Task: estimate the r2SCAN+D4 result for AuS₂Cl in C222₁ (remark: doubtful).
Answer: hole mass (harmonic mean over directions) 0.810 m_e

Task: estimate the DFT-LDA result for Pt₅InP in P4/mmm.
Answer: lowest optical phonon at the zone centre (negative if imaginary) 60.33 cm⁻¹

Q: What does GGA-PBEsol give for Bi4O7 in P-1 (-1.5% biaxial strain in the (100) plane) (remark: without LO-TO splitting)?
A: The top optical phonon is 636 cm⁻¹.

Task: estimate the r²SCAN result for Ba₂YAu₅S₆ in C2/m.
Answer: calculated band gap 0.99 eV

Task: estimate the MACE-MPA-0 (machine-learned potential) result for Ga₃BNP₃ in Cm (remark: without LO-TO splitting).
Answer: top optical phonon 599 cm⁻¹

Q: What does GGA-PBEsol give for Ag₂TiSe₃ in Imm2?
A: The hole mass (harmonic mean over directions) is 0.622 m_e, the shear modulus (Hill average) is 8.38 GPa, the Young's modulus (Hill average) is 24.00 GPa, the Poisson's ratio (Hill average) is 0.432 and the longitudinal speed of sound in a polycrystal is 3.548 km/s.

Task: estimate the r²SCAN result for Hf₂BSe in R3m (with the lattice vectors of Hf₂CSe).
Answer: resistivity from phonons at 300 K (in the basal plane) 22.63 μΩ cm, resistivity from phonons at 300 K (along c) 68.93 μΩ cm, electron-phonon coupling constant λ 0.385 and electrons' mean free path at 300 K 5.741 nm

Task: estimate the OFR2 result for Hf₂ZrPb₃ in Cmmm.
Answer: calculated band gap 0.00 eV

Task: estimate the PET-MAD-S 1.6 (machine-learned potential) result for MgZn₂S₂Se in I4̄m2.
Answer: bulk modulus 65 GPa

Q: What does rVV10 give for W2SnSeS4Te in Cm?
A: The volume is 22.8 Å³ per atom.

Task: estimate the r2SCAN+rVV10 result for Hf₃VN₄ in Pmmm.
Answer: density of states within about 0.2 eV of the Fermi level 0.235 states/eV per atom, spin polarisation near the Fermi level -14.86 % and largest spin moment on one atom 1.946 μB

Q: What does GGA-PBEsol give for Ca₂In₄S₇O in R3m (remark: doubtful)?
A: The mean electronic relative permittivity is 6.136 and the long-wavelength refractive index (mean over directions) is 2.477.

Q: What does RPA@r2SCAN give for Ru₂CuAl in Fm3̄m?
A: The energy of formation is -0.06 eV per atom.

Task: estimate the HSE result for MoPt2Zn in P4/mmm.
Answer: elastic Debye temperature 364.8 K

Q: What does GGA-PBEsol give for CaYIr₂Ga in Imm2 (under +4.5% shear between [001] and [100])?
A: The density of states within about 0.2 eV of the Fermi level is 0.542 states/eV per atom, the energy relative to the unstrained cell is 5.914 meV/atom and the shear stress is 2.119 GPa.

Q: What does GGA-PBEsol give for MoIr in P4/mmm (with the lattice vectors of VIr) (remark: without LO-TO splitting)?
A: The top optical phonon is 224 cm⁻¹.